At the PBEsol+DMFT level, Fe2Pt3Ni2 (Cm) shows a calculated band gap of 0.00 eV.